MnCl2 (C2/m) (+2% uniaxial strain along [100]) was studied in rev-vdW-DF2, where its first-shell Cl bond distance (max.) equals 2.554 angstrom and its average transverse strain equals -0.559 %.
Within GGA-PBEsol, Au4Cl3N3 (C2) (+2% [010] uniaxial strain) is found to have a first-shell Cl bond distance (max.) of 2.501 angstrom.
BeBrCl (Ima2) (-1% [001] uniaxial strain) was studied in r²SCAN+D3(BJ), where its first-shell Cl bond distance (max.) equals 2.025 angstrom and its average transverse strain equals 0.310 %.
Ag5Cl3I2 (Immm) (+3% biaxial strain in the (001) plane) was studied in GGA-PBEsol, where its first-shell Cl bond distance (max.) equals 2.945 angstrom and its ε_⊥ (normal to the (001) plane) equals -3.826 %.
Within r²SCAN+D3(BJ), alpha-BeCl2 (Ibam) (+3.6% biaxial strain in the (001) plane) is found to have a first-shell Cl bond distance (max.) of 2.027 angstrom and an ε_⊥ (normal to the (001) plane) of -0.297 %.
Within PBE+D3(BJ), Br2Cl2NaSb (Pm) (biaxially strained by +3% in the (100) plane) is found to have a first-shell Cl bond distance (max.) of 2.975 angstrom and an ε_⊥ (normal to the (100) plane) of -2.973 %.
Br3ClCs4 (Cmmm) (biaxially strained by -1.5% in the (001) plane) was studied in GGA-PBE, where its first-shell Cl bond distance (max.) equals 3.684 angstrom and its ε_⊥ (normal to the (001) plane) equals 0.595 %.
Within GGA-PBEsol, AsClFe (Pmn21) is found to have a first-shell Cl bond distance (max.) of 2.402 angstrom.
Tl2ClI (Amm2) (-1.5% uniaxial strain along [100]) was studied in GGA-PBEsol, where its first-shell Cl bond distance (max.) equals 2.920 angstrom and its average transverse strain equals 0.585 %.
Within GGA-PBEsol, Na3Li3Cl4I2 (P2/m) (+1.5% biaxial strain in the (100) plane) is found to have a first-shell Cl bond distance (max.) of 2.860 angstrom and an ε_⊥ (normal to the (100) plane) of -1.001 %.
Within PBE+D3(BJ), AsClFeZn (Cm) (biaxially strained by +2.4% in the (001) plane) is found to have a first-shell Cl bond distance (max.) of 2.756 angstrom and an ε_⊥ (normal to the (001) plane) of -3.860 %.
Within LDA, ClNOs2P2 (Pc) (-2.25% [010] uniaxial strain) is found to have a first-shell Cl bond distance (max.) of 2.336 angstrom and an average transverse strain of 0.494 %.